| Formula | System | Theory | Remark | Result |
|---|---|---|---|---|
| 3C-SiC (F-43m) with Sn on 3.12% of the C sites (1.5×10²¹ cm⁻³) | periodic array of neutral dopants, at the undoped r2SCAN lattice, no spin-orbit coupling | r2SCAN meta-GGA | not checked against measurements; the valence band edge is ill-defined | calculated mean energy of the lowest impurity band in the gap (above the valence band edge) 0.50 eV; calculated bottom of the lowest impurity band in the gap (above the valence band edge) 0.33 eV; calculated top of the lowest impurity band in the gap (above the valence band edge) 1.03 eV; filling of the lowest impurity band in the gap 100 %; share on Sn of the lowest impurity band in the gap 34 %; share on Sn's neighbors of the lowest impurity band in the gap 22 % |
| 4H-SiC (P63mc) with a substitutional As concentration of 3.0×10²¹/cm³ (6.25% of C lattice sites) | neutral impurity under periodic boundary conditions, hexagonal-layer site surrounded by 4 Si, site-symmetry group 3m, cell held at the undoped r2SCAN lattice, without spin-orbit coupling | r2SCAN meta-GGA | not checked against measurements; another form is close in energy, and other methods may prefer it; its carriers are neither clearly free nor bound; the valence band edge is ill-defined | calculated mean energy of the lowest impurity band in the gap (above the valence band edge) 0.09 eV; calculated bottom of the lowest impurity band in the gap (above the valence band edge) -0.68 eV; calculated top of the lowest impurity band in the gap (above the valence band edge) 0.73 eV; filling of the lowest impurity band in the gap 100 %; share on As of the lowest impurity band in the gap 29 %; share on As's neighbors of the lowest impurity band in the gap 20 % |
| zinc-blende SiC (3C, F-43m) with 6.25% Bi substitution on the C sublattice (3.0×10²¹ dopants/cm³) | periodically repeated neutral dopants, lattice constants fixed at the undoped r2SCAN values, no SOC | HSE06 on r²SCAN geometries | not checked against measurements; its carriers are neither clearly free nor bound; the valence band edge is ill-defined | calculated mean energy of the lowest impurity band in the gap (above the valence band edge) 0.20 eV; calculated bottom of the lowest impurity band in the gap (above the valence band edge) -0.09 eV; calculated top of the lowest impurity band in the gap (above the valence band edge) 0.90 eV; filling of the lowest impurity band in the gap 100 %; share on Bi of the lowest impurity band in the gap 33 %; share on Bi's neighbors of the lowest impurity band in the gap 17 % |
| 4H-SiC (P63mc) with a substitutional Te concentration of 3.0×10²¹/cm³ (6.25% of C lattice sites) | neutral impurity under periodic boundary conditions, hexagonal-layer site surrounded by 4 Si, site-symmetry group 3m, cell held at the undoped r2SCAN lattice, without spin-orbit coupling | HSE06 on r²SCAN geometries | not checked against measurements; another form is close in energy, and other methods may prefer it; the valence band edge is ill-defined | calculated mean energy of the lowest impurity band in the gap (above the valence band edge) 0.42 eV; calculated bottom of the lowest impurity band in the gap (above the valence band edge) -0.70 eV; calculated top of the lowest impurity band in the gap (above the valence band edge) 1.16 eV; filling of the lowest impurity band in the gap 100 %; share on Te of the lowest impurity band in the gap 41 %; share on Te's neighbors of the lowest impurity band in the gap 14 % |
| SnO2 (tetragonal, P42/mnm) with 2.08% Se occupancy of the O site (1.1×10²¹ cm⁻³) | periodic array of neutral dopants, at the undoped r2SCAN lattice, site symmetry m, no spin-orbit coupling | r2SCAN meta-GGA | not checked against measurements; another form is close in energy, and other methods may prefer it | calculated mean energy of the lowest impurity band in the gap (above the valence band edge) 0.22 eV; calculated bottom of the lowest impurity band in the gap (above the valence band edge) 0.16 eV; calculated top of the lowest impurity band in the gap (above the valence band edge) 0.30 eV; filling of the lowest impurity band in the gap 100 %; share on Se of the lowest impurity band in the gap 23 %; share on Se's neighbors of the lowest impurity band in the gap 9 % |
| 3C-SiC (F-43m) with Bi on 1.56% of the C sites (7.6×10²⁰ cm⁻³) | periodic array of neutral dopants, at the undoped r2SCAN lattice, no spin-orbit coupling | LAK on r²SCAN geometries | not checked against measurements; the valence band edge is ill-defined | calculated mean energy of the lowest impurity band in the gap (above the valence band edge) 0.10 eV; calculated bottom of the lowest impurity band in the gap (above the valence band edge) -0.15 eV; calculated top of the lowest impurity band in the gap (above the valence band edge) 0.61 eV; filling of the lowest impurity band in the gap 100 %; share on Bi of the lowest impurity band in the gap 29 %; share on Bi's neighbors of the lowest impurity band in the gap 16 % |